First-principles data

At the r2SCAN+rVV10 level, AgCN4H4 (P-1) shows an rms displacement of Ag along the a axis at 298 K of 0.169 angstrom, an Ag rms displacement from equilibrium along b, ⟨u_b²⟩^(1/2), at 298 K of 0.162 angstrom, an rms displacement of Ag along c at 298 K of 0.167 angstrom, an rms displacement of C along the a axis at 298 K of 0.128 angstrom, a C rms displacement from equilibrium along b, ⟨u_b²⟩^(1/2), at 298 K of 0.145 angstrom and an rms displacement of C along c at 298 K of 0.149 angstrom.